DFT results

LaY2H6F3 [R-3m] / revPBE (remark: doubtful: it includes the strain energy of another functional's geometry) / ΔE_mix vs. P6/mmm LaH2F and P6/mmm YH2F: 6.117 meV per atom